DFT results

hybrid DFT (HSE06) gives NiCo₃Fe [Pmm2, orthorhombic] (keeping the IrCo₃Ni lattice) a calculated bandgap energy of 0.00 eV.
hybrid DFT (HSE06) predicts that SnFeLaBaO₆ [Pc, monoclinic] (AFM stacking of FM (001) layers) has a calculated bandgap energy of 3.38 eV.
HSE06+D3(BJ) predicts that Hf₃S₅Te [P3m1, trigonal] (under +3% shear between [112̄0] and [0001]) has a calculated bandgap energy of 0.00 eV.
GW (G0W0 from r²SCAN) gives dolomite MgCaC₂O₆ [R3̄, rhombohedral] (+0.8% axial strain in the [112̄0] direction) a calculated bandgap energy of 8.69 eV.
DFT (r2SCAN) gives Fe₃CaO₄ [Pm3̄m, cubic] (parallel spins) a calculated bandgap energy of 0.00 eV.
hybrid DFT (HSE06) gives silicon pyrophosphate (SiP₂O₇) [P6₃/m, hexagonal] a calculated bandgap energy of 8.26 eV.
DD-PBE0 predicts that Sr2NiPtO6 [P-3m1] (on the lattice of Ba2NiPtO6) has a calculated bandgap energy of 2.67 eV.
GW (G0W0 from r²SCAN) predicts that hafnia (HfO₂) [Pbcn, orthorhombic] (-0.75% axial strain in the [001] direction) has a calculated bandgap energy of 6.82 eV. As measured, unstrained HfO2 (phase not stated) has a band gap of 5.8 eV (approximate).
TASK gives MoZnSe₄ [P2/c, monoclinic] a calculated bandgap energy of 0.00 eV.
TASK gives C₆H₁₄F₂N₂O₁₀Sn₂ [P1̄, triclinic] (under 3 GPa pressure) a calculated bandgap energy of 3.19 eV.
DFT-PBEsol predicts that ordered Mg₀.₂₅Cd₀.₇₅Se₀.₇₅Te₀.₂₅ [Pmm2, orthorhombic] (ε_biax = +1% in the (001) plane, all other strains zero) has a calculated bandgap energy of 0.00 eV.
hybrid DFT (HSE06) predicts that GaIn₂SbN₄ [Amm2, orthorhombic] has a calculated bandgap energy of 0.00 eV.
HSE06+D3(BJ) predicts that Nb₂Zr₃Se₁₀ [C2/m, monoclinic] has a calculated bandgap energy of 0.00 eV.
rev-vdW-DF2 predicts that TiLi₂Br₆ [P3̄1m, trigonal] has a calculated bandgap energy of 1.39 eV.
hybrid DFT (HSE06) gives SnRhTiLi [F4̄3m, cubic] (keeping the LiZrRhSn lattice) a calculated bandgap energy of 1.45 eV.
DFT-PBEsol gives Ni₂PtCo₃W₂ [Pmm2, orthorhombic] (+1.5% axial strain in the [001] direction) a calculated bandgap energy of 0.00 eV.